Simulation summary

At the PBEsol level, a Lu atom occupying an Y lattice site in cubic Laves phase Co<sub>2</sub>Y (No. 227) (1 of 8 replaced) shows a density of states within about 0.4 eV of the Fermi level of 1.252 states/eV per atom, a spin polarisation near the Fermi level of -45.36 %, a net spin moment of the cell of 13.07 μB and a largest spin moment on one atom of 0.971 μB.

At the optPBE-vdW level, a neutral Fe monovacancy (site 3 of 4) in rhombohedral NiFe<sub>7</sub> (No. 166) (supercell size: 32 atoms, chemical potential limit: Fe-rich) (remark: doubtful: it includes the strain energy of another functional's geometry) shows a formation energy of 1.63 eV.